PBE0 gives dolomite-type B2MgO6Sn a net magnetic moment of 0.00 μB per atom. r2SCAN+U gives NiSO4 (nickelous sulfate) (Cmcm) a net magnetic moment of 0.00 μB per atom. r2SCAN+U gives HoCrTeO6 (P-31c) a formation energy of -2.42 eV per atom. r2SCAN+rVV10 predicts that AgCsF5 (P21) has a density of 4.59 g/cm³, an energy above competing phases of 27 meV/atom and a cohesive energy of 2.90 eV/atom. r2SCAN predicts that Pt9Rh3Ru4 (Pm-3m) has a volume of 14.7 Å³ per atom. an optimally tuned hybrid (PBE-based, with a spin-orbit correction) gives KHfIO6 (P4/nmm) a calculated excess of the least direct gap over the band gap, by the optimally tuned hybrid of 0.04 eV. r2SCAN gives AgBa2O6Ta (Fm-3m) a density of 7.70 g/cm³, an energy above competing phases of 58 meV/atom and a cohesive energy of 5.65 eV/atom. r2SCAN predicts that Al4CoCuV (P4/mmm) has a bulk modulus of 134 GPa. PBE gives SiTe3U (R-3) a net magnetic moment of 0.00 μB per atom. r2SCAN predicts that InNa5S4 (P21) has a density of 2.49 g/cm³, an energy above competing phases of 35 meV/atom and a cohesive energy of 3.15 eV/atom. r2SCAN gives SrCaSiO4 (strontium calcium orthosilicate) (Pnma) a formation energy of -3.31 eV per atom. PBE predicts that MgWO4 (magnesium wolframate) (P63mc) has a formation energy of -2.44 eV per atom. In experiments on MgWO4 (monoclinic, P2/c), the formation enthalpy is -1515.9 kJ/mol (298.15 K). r2SCAN+rVV10 gives AcPS4Th2 (P21/c) a volume of 24.3 Å³ per atom. r2SCAN gives BaO5PtY2 (P4/mbm) a volume of 14.0 Å³ per atom. r2SCAN gives ScTiCu4 (F-43m) a largest atomic moment of 1.24 μB, a magnetisation of 0.00 T, a size of the spin polarisation at Fermi level of 0.0 % and a lead of parallel spins over the best other order of -29.4 meV per magnetic atom. r2SCAN gives inverse perovskite barium lithium fluoride a volume of 12.6 Å³ per atom.